According to DFT (r2SCAN), PtSiY2 (Amm2) has a mean density of states in a window of roughly ±0.2 eV centred on EF of 0.580 states/eV per atom, an average Fermi velocity of 3.304 10⁵ m/s, an isotropically averaged Drude plasma energy of 2.829 eV and a ⟨ρλ⟩ (orientational average) of 23.62 10⁻¹⁶ Ω m².
At the DFT (PBEsol) level, BaC2Fe2 (I4/mmm) (-1.5% biaxial strain in the (001) plane) shows a mean density of states in a window of roughly ±0.2 eV centred on EF of 0.786 states/eV per atom, an energy difference ΔE with respect to the unstrained lattice of 7.129 meV atom⁻¹ and a mean in-plane normal stress in the tension-positive convention of -5.183 GPa.
According to DFT (r2SCAN), VAu (P4/nmm) has a mean density of states in a window of roughly ±0.2 eV centred on EF of 0.597 states/eV per atom, an average Fermi velocity of 3.930 10⁵ m/s, a spin polarization ratio near the Fermi energy of 28.04 % and a largest local spin magnetic moment μ_spin of 0.834 μB.
At the vdW-DF2 level, HfPbS3Te (P3m1) (on the lattice of HfSnS3Te) shows a mean density of states in a window of roughly ±0.2 eV centred on EF of 0.512 states/eV per atom.
At the DFT (PBEsol) level, MnSi2 (P4/mmm) shows a mean density of states in a window of roughly ±0.2 eV centred on EF of 0.775 states/eV per atom, an average Fermi velocity of 2.477 10⁵ m/s, a spin polarization ratio near the Fermi energy of -33.10 % and a largest local spin magnetic moment μ_spin of 0.334 μB.
According to hybrid DFT (HSE06), MoTa2NbC4 (P4/mmm) has a mean density of states in a window of roughly ±0.2 eV centred on EF of 0.303 states/eV per atom.
At the hybrid DFT (HSE06) level, GaNiPt2 (P4/mmm) (remark: doubtful: the run may have ended in a false, metastable or unconverged electronic or spin state) shows a mean density of states in a window of roughly ±0.2 eV centred on EF of 0.273 states/eV per atom, a spin polarization ratio near the Fermi energy of -42.50 %, an elastic stiffness constant C11 of 222.4 GPa, an elastic stiffness constant C12 of 248.4 GPa, an elastic stiffness constant C13 of 155.7 GPa and an elastic stiffness constant C33 of 301.8 GPa.
According to DFT (PBEsol), Cu4Ni2Y (I4/mmm) (on the lattice of YNi2Zn4) has a mean density of states in a window of roughly ±0.2 eV centred on EF of 0.538 states/eV per atom.
At the DFT-LDA level, Rh3Sn2Y (P6mm) shows a mean density of states in a window of roughly ±0.2 eV centred on EF of 0.271 states/eV per atom.
According to PBEsol+SOC, BaCuGe3 (I4mm) has a mean density of states in a window of roughly ±0.2 eV centred on EF of 0.209 states/eV per atom.
At the DFT-LDA level, AsMn2 (P4/nmm) shows a mean density of states in a window of roughly ±0.2 eV centred on EF of 1.074 states/eV per atom, a spin polarization ratio near the Fermi energy of -29.42 % and a largest local spin magnetic moment μ_spin of 3.385 μB. Experiment gives it an ordered moment of 3.7 μB (tetragonal, powder, for Mn, Mn(I) site, neutron diffraction).
At the sX-LDA level, Li2PtSc (P4/mmm) (at 10 GPa) shows a mean density of states in a window of roughly ±0.2 eV centred on EF of 0.498 states/eV per atom and an average Fermi velocity of 4.863 10⁵ m/s.
According to r2SCAN+D3(BJ), HfSn2Te6 (P-3m1) has a mean density of states in a window of roughly ±0.2 eV centred on EF of 0.254 states/eV per atom.
According to AM05, B4N2PAs (R3m) has a mean density of states in a window of roughly ±0.2 eV centred on EF of 0.028 states/eV per atom.
At the HISS level, InAgSn8 (C222) shows a mean density of states in a window of roughly ±0.2 eV centred on EF of 0.408 states/eV per atom.
At the LAK level, P2Pd2Ta (P-3m1) (on the lattice of ZrPd2P2) shows a mean density of states in a window of roughly ±0.2 eV centred on EF of 0.492 states/eV per atom.
At the DFT-LDA level, CaMnP2Rh (I-4m2) (+0.5% uniaxial strain along [100]) shows a mean density of states in a window of roughly ±0.2 eV centred on EF of 0.429 states/eV per atom, an energy difference ΔE with respect to the unstrained lattice of 0.274 meV atom⁻¹ and a longitudinal stress in uniaxial tension (+) or compression (−) of 1.234 GPa.
At the hybrid DFT (HSE06) level, MoRh2 (Cmcm) shows a mean density of states in a window of roughly ±0.2 eV centred on EF of 0.608 states/eV per atom.
At the DFT (PBEsol) level, Ti2TaIn (P4/mmm) shows a mean density of states in a window of roughly ±0.2 eV centred on EF of 0.980 states/eV per atom, an average Fermi velocity of 3.276 10⁵ m/s, a Hill-averaged shear modulus GH of 58.38 GPa, a Young's modulus (Voigt–Reuss–Hill average) of 151.9 GPa, an elastic stiffness constant C11 of 177.8 GPa and an elastic stiffness constant C12 of 121.4 GPa.
At the DFT-LDA level, IrPtVW (Pmmm) shows a mean density of states in a window of roughly ±0.2 eV centred on EF of 0.530 states/eV per atom and an average Fermi velocity of 5.787 10⁵ m/s.
According to DFT-LDA, CInTi2 MAX phase has a mean density of states in a window of roughly ±0.2 eV centred on EF of 0.307 states/eV per atom.
At the SCAN+rVV10 level, YZn2 (P-62m) shows a mean density of states in a window of roughly ±0.2 eV centred on EF of 0.680 states/eV per atom.
According to BEEF-vdW, Ag2InTa (P2/m) has a mean density of states in a window of roughly ±0.2 eV centred on EF of 0.588 states/eV per atom and an average Fermi velocity of 3.626 10⁵ m/s.
At the hybrid DFT (HSE06) level, Cu3Y2Zn (R-3m) (on the lattice of Y2Ir3Zn) shows a mean density of states in a window of roughly ±0.2 eV centred on EF of 0.482 states/eV per atom.
At the WC level, YZrNi4Al2 (P-6m2) (on the lattice of ScZrNi4Al2) shows a mean density of states in a window of roughly ±0.2 eV centred on EF of 0.708 states/eV per atom.
According to hybrid DFT (HSE06), AsDy2O2 (I4/mmm) has a mean density of states in a window of roughly ±0.2 eV centred on EF of 0.142 states/eV per atom, a spin polarization ratio near the Fermi energy of -4.65 % and a largest local spin magnetic moment μ_spin of 4.919 μB.
According to DFT (r2SCAN), CaCu2GeSi (I4mm) has a mean density of states in a window of roughly ±0.2 eV centred on EF of 0.292 states/eV per atom, an isotropically averaged Drude plasma energy of 5.945 eV, an intraband plasma frequency ωp (E ∥ ab) of 5.510 eV, an intraband plasma energy for polarisation parallel to the c axis of 6.731 eV, a ⟨ρλ⟩ (orientational average) of 12.49 10⁻¹⁶ Ω m² and a basal-plane ρλ of 14.37 10⁻¹⁶ Ω m².
According to WC, GaGeV4 (P4/mmm) has a mean density of states in a window of roughly ±0.2 eV centred on EF of 0.786 states/eV per atom.
According to DFT (r2SCAN), FeNbTi (Imma) has a mean density of states in a window of roughly ±0.2 eV centred on EF of 0.866 states/eV per atom.
At the DFT (r2SCAN) level, InPdPtSc (F-43m) shows a mean density of states in a window of roughly ±0.2 eV centred on EF of 0.449 states/eV per atom and an average Fermi velocity of 7.090 10⁵ m/s.
At the TM level, AuPd2V (P4/mmm) shows a mean density of states in a window of roughly ±0.2 eV centred on EF of 0.863 states/eV per atom and an average Fermi velocity of 4.158 10⁵ m/s.
According to DFT (r2SCAN), MgRh5 (R32) (+2.4% biaxial strain in the (0001) plane, other dimensions held) has a mean density of states in a window of roughly ±0.2 eV centred on EF of 1.460 states/eV per atom, an energy difference ΔE with respect to the unstrained lattice of 23.83 meV atom⁻¹ and a mean in-plane normal stress in the tension-positive convention of 10.43 GPa.